{"formula": "MoCrO6", "sg": "Cmmm", "xc": "DFT (PBE)", "formation energy [eV/atom]": -1.54}
{"formula": "MoGeSi", "sg": "I4mm", "case": "+2.4% biaxial strain in the (001) plane", "xc": "DFT-LDA", "calculated band gap [eV]": 0.00}